formula & symmetry & system & theory & remark & result \\
\hline
h-BN & - & v$_{\mathrm{B}}$, at the measured lattice, charge -2, spin 1/2, about Cs symmetry, nucleus: B with 3 N at 1.44 to 1.46 Å, 3.8 Å from the atom with the most spin, mean of 2 alike & DFT-HSE06 & - & C$_{Q}$(¹¹B) 3.67 MHz; EFG asymmetry parameter η 0.12; Voronoi spin population of the atom 0.003 electrons; site-projected net spin of s character (PAW sphere) 0.001 electrons; N$_{p}$↑ − N$_{p}$↓ in the atom's PAW sphere 0.002 electrons \\
gaseous Ru(PF3)2⁺ & - & doublet, cation of: bis(trifluorophosphine)ruthenium & ωB97X-D3(BJ) & - & Hirshfeld charge of the ruthenium atom 0.48 e; Hirshfeld charge on each trifluorophosphine ligand 0.26 e; Hirshfeld spin population ρ$_{spin}$(Ru) 0.98; Hirshfeld spin population on each trifluorophosphine ligand 0.01 \\
clean W(110) surface & - & reaction C4H7O* + H2O → butanal + OH* at a full inhibitor layer of butanal (bound by butanal → C4H7O* + ½ H2; 4.0 per nm²), at a gas pressure of 10 Pa, in a 1.48 nm² simulation cell & transition-state theory on r2SCAN+rVV10 & this method missed its lab check on layers' densities and losses; other bonds change too & Arrhenius activation energy for desorption of the gaseous product at 250 °C 1.30 eV; log10 of the attempt frequency for desorption of the volatile product in s⁻¹ at 250 °C 19.3; log10 of the first-order rate constant for desorption of the gaseous product in s⁻¹ at 250 °C 6.7 \\
C6H5NH2 on clean Cu(111) & - & coverage 1.14 × 10¹⁴ cm⁻², molecular state & r2SCAN+rVV10 & - & shortest interfacial N-Cu bond, adsorbate N to substrate Cu 2.21 Å; maximum adsorption-induced C–N bond length change 0.020 Å \\
Ru_2 cluster adsorbed on Ru(0001) & - & most stable configuration found, no reaction with the surface & RPBE & the same calculation in r2SCAN+rVV10 missed its lab check & −E$_{form}$ per atom of the adsorbed cluster, relative to isolated adatoms (positive = stable) 0.11 eV; energy to remove one atom from the cluster as an isolated adatom 0.21 eV; E/atom above the bulk metal 1.09 eV; energy released per atom on forming the adsorbed cluster from free gas-phase atoms (positive if exothermic) 4.89 eV \\
interfacial N at coincident Ru(0001)/TiN(001) & - & one impurity atom per 1.01 nm², near-coincidence match of 16:11 surface cells, in-plane rotation 4.3°, misfit accommodated by straining TiN 3.1% and -0.2% & DFT-PBEsol & the same calculation in r2SCAN missed its lab check; an idealized interface, with no sites tried inside the TiN & effect of solute on work of separation, per solute atom, Rice-Wang (positive = cohesion-enhancing, negative = embrittling), TiN-side fracture surface carrying the solute 0.13 eV \\
Si & - & Fe$_{\mathrm{i}}$–H$_{\mathrm{i}}$ pair, charge 0, spin 3/2, about Cs symmetry, nucleus: Fe with 9 Si at 2.39 to 2.88 Å, part of the defect and with the most spin & PBEsol on HSE06 geometries & transition-metal guests' couplings missed their lab check; the orbital term is left out, and may be large & isotropic component of the ⁵⁷Fe A tensor -9.92 MHz; anisotropic ⁵⁷Fe hyperfine coupling constant b (A∥ = a + 2b) -1.32 MHz \\
an isolated pair of neutral Ti and Ba atoms & - & lowest electronic state found, relative to the separate atoms & scalar-relativistic PBE0 & not checked against measurements & E$_{int}$ at R = 0.3 Å 7772.9 eV; E$_{int}$ at R = 0.35 Å 5256.8 eV; E$_{int}$ at R = 0.4 Å 3709.8 eV; E$_{int}$ at R = 0.45 Å 2698.5 eV; E$_{int}$ at R = 0.5 Å 1970.3 eV; E$_{int}$ at R = 0.6 Å 1077.2 eV \\
gaseous Se(OH)2 & - & name: dihydroxoselenium & binary-encounter-Bethe (BEB) theory on Hartree-Fock orbitals with an ωB97M-V threshold & not checked against measurements & total electron impact ionisation cross-section at 10 eV 0.157 Å²; total electron impact ionisation cross-section at 12 eV 0.548 Å²; total electron impact ionisation cross-section at 15 eV 1.19 Å²; total electron impact ionisation cross-section at 20 eV 2.53 Å²; total electron impact ionisation cross-section at 30 eV 4.71 Å²; total electron impact ionisation cross-section at 50 eV 6.62 Å² \\
hexagonal ZrP & P6$_{3}$/mmc & r2SCAN lattice parameters and atomic positions & DFT-HSE06 & - & resistivity–mean free path product for transport along a, constant-λ approximation 22.8 ×10⁻¹⁶ Ω m²; (ρ₀λ)_c, constant mean free path 37.0 ×10⁻¹⁶ Ω m²; resistivity times electron mean free path (same λ for all states, from the directional mean of the conductivity) 26.1 ×10⁻¹⁶ Ω m² \\
gaseous trimethylphosphine (PMe3) & - & C atom (bonded to 3 H and P; one of 3 alike), free molecule & r2SCAN ΔSCF on r2SCAN+rVV10 geometries & - & E$_{B}$(C 1s) (E$_{vac}$ = 0, calibrated to one experimental line) 290.29 eV; C 1s XPS peak shift in binding energy, referenced to C with 4 bonded H neighbours in CH$_{4}$ vapour -0.55 eV; initial-state term of ΔE$_{B}$(C 1s) relative to C attached to 4 H in CH$_{4}$ gas 0.40 eV; final-state term of ΔBE(C 1s) vs. gas-phase CH$_{4}$ (reference C bonded to 4 H) -0.95 eV \\
Si$_{0.5}$Ge$_{0.5}$(100) 2×1 with a single Cl bonded to each dimer atom & - & etch step (*Ge)(*Si)SiCl2 + H(g) → (*Ge)SiHCl2 + *Si• (H• breaking the Si-Si back bond; once the site has reacted with 1 Cl2), 1.22 nm² surface cell & r2SCAN+rVV10 & not checked against measurements; includes the strain of a crowded layer; one random arrangement of the alloy; other bonds change too & energy of the product relative to the separated reactants -1.91 eV \\